Computed values

Task: estimate the scalar-relativistic LDA result for a neutral Ni atom interacting with a neutral Au atom in vacuum (lowest state found, impact parameter b = 0, vs. E_cm) (remark: not checked against measurements).
Answer: classical turning point at 1000 eV 0.656 Å and classical turning point at 3000 eV 0.4824 Å

Task: estimate the scalar-relativistic LDA result for an isolated pair of neutral Ge and Kr atoms (lowest electronic state found, head-on collision, by centre-of-mass energy) (remark: not checked against measurements).
Answer: classical turning point at 1 eV 2.140 Å, classical turning point at 3 eV 1.931 Å, classical turning point at 10 eV 1.652 Å, classical turning point at 30 eV 1.378 Å, classical turning point at 100 eV 1.075 Å and classical turning point at 300 eV 0.824 Å

Task: estimate the scalar-relativistic PBE0 result for an isolated pair of neutral Tc and I atoms (lowest electronic state found, head-on collision, by centre-of-mass energy) (remark: not checked against measurements).
Answer: classical turning point at 1 eV 1.987 Å, classical turning point at 3 eV 1.906 Å, classical turning point at 10 eV 1.740 Å, classical turning point at 30 eV 1.523 Å, classical turning point at 100 eV 1.238 Å and classical turning point at 300 eV 0.972 Å

Q: What does scalar-relativistic CCSD(T) give for a pair of neutral Hg atoms in vacuum (lowest state found, impact parameter b = 0, vs. E_cm) (remark: not checked against measurements)?
A: The classical turning point at 1 eV is 2.450 Å, the classical turning point at 3 eV is 2.185 Å, the classical turning point at 10 eV is 1.895 Å, the classical turning point at 30 eV is 1.630 Å, the classical turning point at 100 eV is 1.332 Å and the classical turning point at 300 eV is 1.066 Å.

Task: estimate the scalar-relativistic CCSD(T) result for a neutral H atom interacting with a neutral Bi atom in vacuum (lowest state found, impact parameter b = 0, vs. E_cm) (remark: not checked against measurements).
Answer: classical turning point at 300 eV 0.3904 Å, classical turning point at 1000 eV 0.232 Å and classical turning point at 3000 eV 0.1348 Å

Task: estimate the scalar-relativistic PBE0 result for a neutral H atom interacting with a neutral Pt atom in vacuum (lowest state found, impact parameter b = 0, vs. E_cm) (remark: not checked against measurements).
Answer: classical turning point at 300 eV 0.3744 Å, classical turning point at 1000 eV 0.2251 Å and classical turning point at 3000 eV 0.1313 Å

Q: What does scalar-relativistic ωB97M-V give for a neutral Cu atom interacting with a neutral Cs atom in vacuum (lowest state found, impact parameter b = 0, vs. E_cm) (remark: not checked against measurements)?
A: The classical turning point at 1000 eV is 0.642 Å and the classical turning point at 3000 eV is 0.4588 Å.

Task: estimate the scalar-relativistic CCSD(T) result for a neutral C atom interacting with a neutral Zr atom in vacuum (lowest state found, impact parameter b = 0, vs. E_cm) (remark: not checked against measurements).
Answer: classical turning point at 3000 eV 0.2516 Å

Q: What does scalar-relativistic Hartree-Fock give for an isolated pair of neutral He and Mo atoms (lowest electronic state found, head-on collision, by centre-of-mass energy) (remark: not checked against measurements)?
A: The classical turning point at 1000 eV is 0.263 Å and the classical turning point at 3000 eV is 0.1477 Å.

Q: What does scalar-relativistic CCSD(T) give for a neutral Rb atom interacting with a neutral Ir atom in vacuum (lowest state found, impact parameter b = 0, vs. E_cm) (remark: not checked against measurements; lacks spin-orbit coupling, which matters here)?
A: The classical turning point at 1 eV is 1.998 Å, the classical turning point at 3 eV is 1.850 Å, the classical turning point at 10 eV is 1.647 Å, the classical turning point at 30 eV is 1.433 Å and the classical turning point at 100 eV is 1.177 Å.

Q: What does scalar-relativistic Hartree-Fock give for a neutral Be atom interacting with a neutral S atom in vacuum (lowest state found, impact parameter b = 0, vs. E_cm) (remark: not checked against measurements)?
A: The classical turning point at 1000 eV is 0.2578 Å and the classical turning point at 3000 eV is 0.1375 Å.

Q: What does scalar-relativistic CCSD(T) give for a neutral Au atom interacting with a neutral Pb atom in vacuum (lowest state found, impact parameter b = 0, vs. E_cm) (remark: not checked against measurements; lacks spin-orbit coupling, which matters here)?
A: The classical turning point at 1 eV is 2.049 Å, the classical turning point at 3 eV is 1.966 Å, the classical turning point at 10 eV is 1.801 Å, the classical turning point at 30 eV is 1.592 Å and the classical turning point at 100 eV is 1.324 Å.

Q: What does scalar-relativistic PBE0 give for an isolated pair of neutral Cd and Te atoms (lowest electronic state found, head-on collision, by centre-of-mass energy) (remark: not checked against measurements)?
A: The classical turning point at 1000 eV is 0.727 Å and the classical turning point at 3000 eV is 0.525 Å.

Q: What does scalar-relativistic CCSD(T) give for a neutral Lu atom interacting with a neutral Os atom in vacuum (lowest state found, impact parameter b = 0, vs. E_cm) (remark: not checked against measurements)?
A: The classical turning point at 300 eV is 0.973 Å.

Task: estimate the scalar-relativistic PBE0 result for a neutral Na atom interacting with a neutral Ru atom in vacuum (lowest state found, impact parameter b = 0, vs. E_cm) (remark: not checked against measurements).
Answer: classical turning point at 1000 eV 0.4925 Å and classical turning point at 3000 eV 0.324 Å

Task: estimate the scalar-relativistic PBE0 result for a neutral Si atom interacting with a neutral Au atom in vacuum (lowest state found, impact parameter b = 0, vs. E_cm) (remark: not checked against measurements).
Answer: classical turning point at 1000 eV 0.578 Å and classical turning point at 3000 eV 0.4042 Å

Q: What does scalar-relativistic r²SCAN give for an isolated pair of neutral B and Kr atoms (lowest electronic state found, head-on collision, by centre-of-mass energy) (remark: not checked against measurements)?
A: The classical turning point at 1 eV is 2.006 Å, the classical turning point at 3 eV is 1.678 Å, the classical turning point at 10 eV is 1.355 Å, the classical turning point at 30 eV is 1.093 Å, the classical turning point at 100 eV is 0.810 Å and the classical turning point at 300 eV is 0.564 Å.

Q: What does scalar-relativistic ωB97M-V give for a neutral Fe atom interacting with a neutral Re atom in vacuum (lowest state found, impact parameter b = 0, vs. E_cm) (remark: not checked against measurements; lacks spin-orbit coupling, which matters here)?
A: The classical turning point at 1 eV is 1.952 Å, the classical turning point at 3 eV is 1.744 Å, the classical turning point at 10 eV is 1.461 Å, the classical turning point at 30 eV is 1.268 Å and the classical turning point at 100 eV is 1.049 Å.

Task: estimate the scalar-relativistic MP2 result for an isolated pair of neutral Ag and Os atoms (lowest electronic state found, head-on collision, by centre-of-mass energy) (remark: not checked against measurements; lacks spin-orbit coupling, which matters here).
Answer: classical turning point at 1 eV 2.062 Å, classical turning point at 3 eV 1.943 Å, classical turning point at 10 eV 1.730 Å, classical turning point at 30 eV 1.479 Å and classical turning point at 100 eV 1.208 Å

Q: What does scalar-relativistic ωB97M-V give for a neutral C atom interacting with a neutral N atom in vacuum (lowest state found, impact parameter b = 0, vs. E_cm) (remark: not checked against measurements)?
A: The classical turning point at 1 eV is 0.879 Å, the classical turning point at 3 eV is 0.857 Å, the classical turning point at 10 eV is 0.799 Å, the classical turning point at 30 eV is 0.701 Å, the classical turning point at 100 eV is 0.542 Å and the classical turning point at 300 eV is 0.3578 Å.

Task: estimate the scalar-relativistic ωB97M-V result for a neutral Ne atom interacting with a neutral Sr atom in vacuum (lowest state found, impact parameter b = 0, vs. E_cm) (remark: not checked against measurements).
Answer: classical turning point at 1000 eV 0.4612 Å and classical turning point at 3000 eV 0.301 Å

Q: What does scalar-relativistic LDA give for an isolated pair of neutral Mg and Se atoms (lowest electronic state found, head-on collision, by centre-of-mass energy) (remark: not checked against measurements)?
A: The classical turning point at 1 eV is 1.713 Å, the classical turning point at 3 eV is 1.629 Å, the classical turning point at 10 eV is 1.446 Å, the classical turning point at 30 eV is 1.195 Å, the classical turning point at 100 eV is 0.905 Å and the classical turning point at 300 eV is 0.686 Å.

Task: estimate the scalar-relativistic Hartree-Fock result for a neutral Ti atom interacting with a neutral Ag atom in vacuum (lowest state found, impact parameter b = 0, vs. E_cm) (remark: not checked against measurements).
Answer: classical turning point at 1000 eV 0.600 Å and classical turning point at 3000 eV 0.413 Å

Task: estimate the scalar-relativistic r²SCAN result for a neutral B atom interacting with a neutral O atom in vacuum (lowest state found, impact parameter b = 0, vs. E_cm) (remark: not checked against measurements).
Answer: classical turning point at 1 eV 0.880 Å, classical turning point at 3 eV 0.859 Å, classical turning point at 10 eV 0.801 Å, classical turning point at 30 eV 0.701 Å, classical turning point at 100 eV 0.539 Å and classical turning point at 300 eV 0.3493 Å

Q: What does scalar-relativistic CCSD(T) give for an isolated pair of neutral Ni and La atoms (lowest electronic state found, head-on collision, by centre-of-mass energy) (remark: not checked against measurements)?
A: The classical turning point at 1 eV is 1.705 Å, the classical turning point at 3 eV is 1.634 Å, the classical turning point at 10 eV is 1.489 Å, the classical turning point at 30 eV is 1.303 Å, the classical turning point at 300 eV is 0.860 Å and the classical turning point at 1000 eV is 0.635 Å.

Task: estimate the scalar-relativistic LDA result for a neutral Cr atom interacting with a neutral Xe atom in vacuum (lowest state found, impact parameter b = 0, vs. E_cm) (remark: not checked against measurements).
Answer: classical turning point at 1 eV 2.266 Å, classical turning point at 3 eV 2.022 Å, classical turning point at 10 eV 1.714 Å, classical turning point at 30 eV 1.436 Å, classical turning point at 100 eV 1.130 Å and classical turning point at 300 eV 0.869 Å

Task: estimate the scalar-relativistic MP2 result for an isolated pair of neutral P and K atoms (lowest electronic state found, head-on collision, by centre-of-mass energy) (remark: not checked against measurements).
Answer: classical turning point at 1 eV 2.165 Å, classical turning point at 3 eV 1.897 Å, classical turning point at 10 eV 1.517 Å, classical turning point at 30 eV 1.236 Å, classical turning point at 100 eV 0.958 Å and classical turning point at 300 eV 0.679 Å

Task: estimate the scalar-relativistic ωB97M-V result for an isolated pair of neutral Ga and Cd atoms (lowest electronic state found, head-on collision, by centre-of-mass energy) (remark: not checked against measurements).
Answer: classical turning point at 1000 eV 0.630 Å and classical turning point at 3000 eV 0.4552 Å

Q: What does scalar-relativistic MP2 give for a neutral Ga atom interacting with a neutral Lu atom in vacuum (lowest state found, impact parameter b = 0, vs. E_cm) (remark: not checked against measurements; less sure, as one determinant describes the pair poorly)?
A: The classical turning point at 3 eV is 1.921 Å and the classical turning point at 10 eV is 1.658 Å.

Q: What does scalar-relativistic Hartree-Fock give for a neutral Ca atom interacting with a neutral Ba atom in vacuum (lowest state found, impact parameter b = 0, vs. E_cm) (remark: not checked against measurements)?
A: The classical turning point at 3000 eV is 0.4227 Å.

Task: estimate the scalar-relativistic LDA result for a neutral O atom interacting with a neutral Cd atom in vacuum (lowest state found, impact parameter b = 0, vs. E_cm) (remark: not checked against measurements).
Answer: classical turning point at 1000 eV 0.4585 Å and classical turning point at 3000 eV 0.2969 Å

Q: What does scalar-relativistic LDA give for a pair of neutral In atoms in vacuum (lowest state found, impact parameter b = 0, vs. E_cm) (remark: not checked against measurements)?
A: The classical turning point at 1000 eV is 0.719 Å and the classical turning point at 3000 eV is 0.521 Å.